Simulation summary

Calculations on In2GaAlP4 in R3m with vdW-DF2 yield an electron band mass of 0.10 m₀.